DFT results

* CdCeCu$_2$ (space group P6$_3$/mmc, hexagonal): MS1 magnetization M 0.3 μ_B/atom
* FePdSe4 (space group C2/m), spins parallel: LDA magnetization M 0.2 μ_B/atom
* Co$_2$Pt$_3$Ni$_2$ (space group I4mm, tetragonal), +2.4% uniaxial strain parallel to [110]: PBEsol magnetization M 0.8 μ_B/atom
* USbBi (space group P4/nmm, tetragonal), +3.6% equibiaxial strain in (100): HLE17 magnetization M 1.1 μ_B/atom
* Gd$_2$AgZn (space group P4/mmm, tetragonal), +2% biaxial strain parallel to (001), zero out-of-plane strain: PBEsol+U magnetization M 3.7 μ_B/atom
* Na$_2$MnF$_6$ (space group P-31m, trigonal), ferromagnetic order: HSE06 magnetization M 0.3 μ_B/atom
* Y$_2$CoNi$_4$Ge$_3$ (space group P-4m2, tetragonal): PBEsol+SOC (remark: doubtful) magnetization M 0.2 μ_B/atom
* Cr$_2$Co$_3$Cu (space group P4/mmm, tetragonal): PBEsol magnetization M 0.1 μ_B/atom
* ReCo$_3$ (space group P6$_3$/mmc, hexagonal): LDA+SOC magnetization M 0.0 μ_B/atom
* L21 FeCo$_2$Ga, at 6 GPa: WC magnetization M 1.2 μ_B/atom [measured: FeCo2Ga (Fm-3m) at ambient pressure: saturation moment per atom 1.29 μB (at 4.2 or 5 K)]
* LaMnPdSb$_2$ (space group P4/nmm, tetragonal): r²SCAN magnetization M 0.8 μ_B/atom
* NaPuCO5 (space group P63/mmc), +2.4% biaxial strain in the (11-20) plane: PBE0 magnetization M 0.4 μ_B/atom
* Ca$_2$CoZn$_2$ (space group Immm, orthorhombic), keeping the Ca$_2$PdZn$_2$ lattice: LDA magnetization M 0.0 μ_B/atom
* Co2B (space group P63/mmc), on the lattice of Pt2B: LDA magnetization M 0.7 μ_B/atom [measured: unstrained Co2B (Al2Cu type, I4/mcm): saturation moment per atom 0.507 μB (bulk magnetic measurements)]
* LaIrNbO$_6$ (space group P-31c, trigonal): r²SCAN magnetization M 0.1 μ_B/atom
* CuNiO$_2$ (space group C2/m, monoclinic): vdW-DF-cx magnetization M 0.0 μ_B/atom
* Mn$_5$Fe$_2$Pt$_7$ (space group P4/mmm, tetragonal): r²SCAN (remark: not the ground state) magnetization M 2.2 μ_B/atom
* TaMnCu6 (space group P4/mmm): PBEsol magnetization M 0.5 μ_B/atom
* Co2PtNi (space group Amm2), -4.5% biaxial strain in the (100) plane: PBEsol magnetization M 1.1 μ_B/atom
* FeCo$_7$ (space group P4/mmm, tetragonal): r²SCAN magnetization M 1.9 μ_B/atom
* PtCo$_3$Pd (space group Imm2, orthorhombic): HSE06 magnetization M 1.4 μ_B/atom
* Mn$_2$CuAu$_3$ (space group Cmmm, orthorhombic), under +3.6% shear between [001] and [100]: mTASK magnetization M 0.0 μ_B/atom
* Co (space group Fm-3m, cubic), two-up, two-down spin sequence: LDA magnetization M 0.0 μ_B/atom [measured: Co (close-packed cubic, Fm-3m): saturation moment per atom 1.7 μB]
* RhAgP$_2$O$_8$ (space group C2/m, monoclinic), +3% equibiaxial strain in (001): HSE06 magnetization M 0.0 μ_B/atom
* MnWCaP2 (space group #119), -2% axial strain in the [100] direction: MVS magnetization M 0.6 μ_B/atom
* LuPt$_2$Ni (space group P4/mmm, tetragonal): PBEsol magnetization M 0.1 μ_B/atom
* IrPtCo$_6$Si$_4$ (space group Pm, monoclinic), -1% equibiaxial strain in (001): PBEsol magnetization M 0.2 μ_B/atom
* Mn$_2$FeAs (space group F-43m, cubic): r²SCAN (remark: doubtful) magnetization M 0.8 μ_B/atom
* Mn2Co3Sn (space group P-3m1): rMS-RPBEl magnetization M 1.5 μ_B/atom
* V2AgO6 (space group P-1), at 8 GPa: r²SCAN magnetization M 0.0 μ_B/atom
* Fe$_2$NiPb (space group P4/mmm, tetragonal): LDA magnetization M 1.1 μ_B/atom
* VCr$_5$RhNi (space group P1, triclinic), keeping the Ta$_5$VRhNi lattice: PBEsol (remark: doubtful) magnetization M 0.3 μ_B/atom